V-W-Ti compound V2WTi (Fm-3m, cubic), under an applied pressure of 3 GPa by SG4 => softest optical mode frequency at q = 0 (negative if unstable) 188.7 cm-1
Mo2SSe2Te (Pm), -1% biaxial strain in the (001) plane by HSE06+D3 => softest optical mode frequency at q = 0 (negative if unstable) 111.1 cm-1
lithium scandium tin oxide (LiScSn2O6) (R3, rhombohedral) by rigid-ion Morse (force field) => softest optical mode frequency at q = 0 (negative if unstable) 161.9 cm-1
Sr2WCO6 (P-1, triclinic) by r2SCAN => softest optical mode frequency at q = 0 (negative if unstable) -617.6 cm-1
Bi2Te3-type diindium tritelluride, uniaxially strained by +2.4% along [0001] by rVV10 => softest optical mode frequency at q = 0 (negative if unstable) -26.83 cm-1
V (vanadium) (P6/mmm, hexagonal) by HSEsol => softest optical mode frequency at q = 0 (negative if unstable) -125.0 cm-1
GaCl2Br (C2/m) by PET-OMAD-S+D3(BJ) (machine-learned potential) => softest optical mode frequency at q = 0 (negative if unstable) 30.09 cm-1
lanthanum titanium niobium germanide (La2TiNbGe2) (P-4m2, tetragonal), under biaxial strain of -1% in the (001) plane by r2SCAN => softest optical mode frequency at q = 0 (negative if unstable) 78.65 cm-1